First-principles data

* CdLiCsTe2 [I-4m2]: GGA-PBEsol elastic constant C13 12.30 GPa, elastic constant C33 29.65 GPa, elastic constant C44 11.55 GPa, Poisson's ratio (Hill average) 0.247, longitudinal speed of sound in a polycrystal 2.675 km/s, transverse speed of sound in a polycrystal 1.551 km/s
* Ag8Re [I4/mmm]: GGA-PBEsol elastic constant C13 127.7 GPa, elastic constant C33 139.4 GPa, elastic constant C44 69.00 GPa, largest spin moment on one atom 1.328 μB, Poisson's ratio (Hill average) 0.390, longitudinal speed of sound in a polycrystal 3.848 km/s
* HfSeH2 [R3m]: BLYP elastic constant C13 35.04 GPa, elastic constant C33 178.1 GPa, elastic constant C44 47.76 GPa, Poisson's ratio (Hill average) 0.238, longitudinal speed of sound in a polycrystal 4.555 km/s, transverse speed of sound in a polycrystal 2.670 km/s
* TaRh2Al [P4/mmm]: GGA-PBEsol elastic constant C13 172.6 GPa, elastic constant C33 363.7 GPa, elastic constant C44 137.0 GPa, Poisson's ratio (Hill average) 0.287, longitudinal speed of sound in a polycrystal 5.718 km/s, transverse speed of sound in a polycrystal 3.125 km/s
* NiRhSc2 [P4/mmm]: GGA-PBEsol elastic constant C13 107.4 GPa, elastic constant C33 187.4 GPa, elastic constant C44 56.68 GPa, Poisson's ratio (Hill average) 0.329, longitudinal speed of sound in a polycrystal 5.537 km/s, transverse speed of sound in a polycrystal 2.794 km/s
* Sb2CrO2S3 [I4/mmm]: GGA-PBEsol elastic constant C13 46.37 GPa, elastic constant C33 162.0 GPa, elastic constant C44 41.46 GPa, largest spin moment on one atom 2.654 μB, Poisson's ratio (Hill average) 0.295, longitudinal speed of sound in a polycrystal 5.320 km/s
* MgAuCu2 [I4/mmm]: GGA-PBEsol elastic constant C13 111.9 GPa, elastic constant C33 153.4 GPa, elastic constant C44 74.11 GPa, Drude plasma energy (mean over directions) 8.094 eV, Drude plasma energy (in the basal plane) 7.783 eV, Drude plasma energy (along c) 8.681 eV
* Al2InSc2N5 [R-3m]: GGA-PBEsol elastic constant C13 95.24 GPa, elastic constant C33 479.9 GPa, elastic constant C44 137.0 GPa, Poisson's ratio (Hill average) 0.225, longitudinal speed of sound in a polycrystal 8.886 km/s, transverse speed of sound in a polycrystal 5.295 km/s
* Cu2NiSi [I-4m2]: r²SCAN elastic constant C13 184.9 GPa, elastic constant C33 216.0 GPa, elastic constant C44 92.79 GPa, Poisson's ratio (Hill average) 0.377, longitudinal speed of sound in a polycrystal 5.709 km/s, transverse speed of sound in a polycrystal 2.541 km/s
* NaAcPH [P4/nmm]: GGA-PBEsol elastic constant C13 46.90 GPa, elastic constant C33 47.83 GPa, elastic constant C44 41.70 GPa, Poisson's ratio (Hill average) 0.281, longitudinal speed of sound in a polycrystal 3.920 km/s, transverse speed of sound in a polycrystal 2.163 km/s
* LaPbO2Cl [I4mm]: GGA-PBEsol elastic constant C13 16.23 GPa, elastic constant C33 32.08 GPa, elastic constant C44 12.81 GPa, Poisson's ratio (Hill average) 0.252, longitudinal speed of sound in a polycrystal 3.117 km/s, transverse speed of sound in a polycrystal 1.794 km/s
* MnAuCaSi2 [I-4m2]: HSE elastic constant C13 57.80 GPa, elastic constant C33 165.3 GPa, elastic constant C44 56.04 GPa, largest spin moment on one atom 4.195 μB, Poisson's ratio (Hill average) 0.255, longitudinal speed of sound in a polycrystal 4.981 km/s
* HgIrCu2 [P4/mmm]: GGA-PBEsol elastic constant C13 167.8 GPa, elastic constant C33 206.1 GPa, elastic constant C44 98.19 GPa, Poisson's ratio (Hill average) 0.349, longitudinal speed of sound in a polycrystal 4.226 km/s, transverse speed of sound in a polycrystal 2.035 km/s
* LaCo2Si [R-3m]: HISS elastic constant C13 77.71 GPa, elastic constant C33 172.6 GPa, elastic constant C44 18.98 GPa, Poisson's ratio (Hill average) 0.343, longitudinal speed of sound in a polycrystal 4.987 km/s, transverse speed of sound in a polycrystal 2.437 km/s
* TiZr2Sb [P4/mmm]: GGA-PBEsol elastic constant C13 96.78 GPa, elastic constant C33 177.0 GPa, elastic constant C44 73.40 GPa, Drude plasma energy (mean over directions) 4.447 eV, Drude plasma energy (in the basal plane) 4.495 eV, Drude plasma energy (along c) 4.349 eV
* Zn4MgSe5 [I-4]: LDA elastic constant C13 62.47 GPa, elastic constant C33 91.96 GPa, elastic constant C44 33.23 GPa, Poisson's ratio (Hill average) 0.352, longitudinal speed of sound in a polycrystal 4.526 km/s, transverse speed of sound in a polycrystal 2.162 km/s
* YSi2NbO8 [I-4m2]: GGA-PBEsol elastic constant C13 134.1 GPa, elastic constant C33 469.2 GPa, elastic constant C44 89.66 GPa, Poisson's ratio (Hill average) 0.303, longitudinal speed of sound in a polycrystal 8.504 km/s, transverse speed of sound in a polycrystal 4.524 km/s
* Rh2TaMg [P4/mmm]: GGA-PBEsol elastic constant C13 114.4 GPa, elastic constant C33 170.0 GPa, elastic constant C44 78.91 GPa, Drude plasma energy (mean over directions) 5.212 eV, Drude plasma energy (in the basal plane) 4.220 eV, Drude plasma energy (along c) 6.773 eV
* EuRhSi [P4/nmm]: HSE (remark: doubtful: it relaxed to a cell whose proportions differ from the given one's by over 8%) elastic constant C13 19.50 GPa, elastic constant C33 22.26 GPa, elastic constant C44 28.65 GPa, largest spin moment on one atom 7.051 μB, Poisson's ratio (Hill average) 0.155, longitudinal speed of sound in a polycrystal 3.556 km/s
* TiPtNi2 [P4/mmm]: HSE elastic constant C13 171.9 GPa, elastic constant C33 327.9 GPa, elastic constant C44 146.0 GPa, Poisson's ratio (Hill average) 0.287, longitudinal speed of sound in a polycrystal 5.665 km/s, transverse speed of sound in a polycrystal 3.096 km/s
* Mg2PAt [I-42d]: GGA-PBEsol elastic constant C13 29.30 GPa, elastic constant C33 44.87 GPa, elastic constant C44 14.29 GPa, Poisson's ratio (Hill average) 0.360, longitudinal speed of sound in a polycrystal 3.442 km/s, transverse speed of sound in a polycrystal 1.608 km/s
* Cs2AuI [R3m]: GGA-PBEsol elastic constant C13 7.82 GPa, elastic constant C33 16.25 GPa, elastic constant C44 7.57 GPa, Poisson's ratio (Hill average) 0.318, longitudinal speed of sound in a polycrystal 1.773 km/s, transverse speed of sound in a polycrystal 0.917 km/s
* ZrAgAl2 [P4/mmm]: HSE elastic constant C13 77.77 GPa, elastic constant C33 165.2 GPa, elastic constant C44 78.17 GPa, Poisson's ratio (Hill average) 0.257, longitudinal speed of sound in a polycrystal 5.732 km/s, transverse speed of sound in a polycrystal 3.277 km/s
* Mg2Cd3S4Te [R3m]: GGA-PBEsol elastic constant C13 37.16 GPa, elastic constant C33 87.85 GPa, elastic constant C44 13.33 GPa, Poisson's ratio (Hill average) 0.362, longitudinal speed of sound in a polycrystal 4.272 km/s, transverse speed of sound in a polycrystal 1.989 km/s
* RhNiZn2 [P4/mmm]: GGA-PBEsol elastic constant C13 163.9 GPa, elastic constant C33 236.6 GPa, elastic constant C44 125.6 GPa, Drude plasma energy (mean over directions) 5.198 eV, Drude plasma energy (in the basal plane) 5.246 eV, Drude plasma energy (along c) 5.100 eV
* InV2 [I4/mmm]: GGA-PBEsol elastic constant C13 94.33 GPa, elastic constant C33 216.8 GPa, elastic constant C44 111.3 GPa, Drude plasma energy (mean over directions) 4.074 eV, Drude plasma energy (in the basal plane) 4.762 eV, resistivity times mean free path, ρλ (mean over directions) 12.11 10⁻¹⁶ Ω m²
* Ni2ZrMg [P4/mmm]: GGA-PBEsol elastic constant C13 63.84 GPa, elastic constant C33 143.7 GPa, elastic constant C44 46.72 GPa, Drude plasma energy (mean over directions) 5.303 eV, Drude plasma energy (in the basal plane) 5.227 eV, Drude plasma energy (along c) 5.451 eV
* AuPtTi [I4mm]: GGA-PBEsol elastic constant C13 151.2 GPa, elastic constant C33 308.4 GPa, elastic constant C44 86.35 GPa, Poisson's ratio (Hill average) 0.367
* BeLi2SiTe4 [I-4]: GGA-PBEsol elastic constant C13 29.08 GPa, elastic constant C33 41.56 GPa, elastic constant C44 22.06 GPa, Poisson's ratio (Hill average) 0.314, longitudinal speed of sound in a polycrystal 3.442 km/s, transverse speed of sound in a polycrystal 1.792 km/s
* ZnSr3N2O [P4/mmm]: GGA-PBEsol elastic constant C13 41.95 GPa, elastic constant C33 193.4 GPa, elastic constant C44 30.15 GPa, Poisson's ratio (Hill average) 0.265, longitudinal speed of sound in a polycrystal 5.292 km/s, transverse speed of sound in a polycrystal 2.992 km/s
* SrLiSb [P4/nmm]: GAM elastic constant C13 17.34 GPa, elastic constant C33 42.46 GPa, elastic constant C44 22.71 GPa, Poisson's ratio (Hill average) 0.197, longitudinal speed of sound in a polycrystal 3.736 km/s, transverse speed of sound in a polycrystal 2.294 km/s
* Al3Fe4Si [P4/mmm]: r²SCAN (remark: doubtful: it relaxed to a cell whose proportions differ from the given one's by over 8%) elastic constant C13 106.9 GPa, elastic constant C33 219.1 GPa, elastic constant C44 136.1 GPa, largest spin moment on one atom 2.453 μB, Poisson's ratio (Hill average) 0.244, longitudinal speed of sound in a polycrystal 7.106 km/s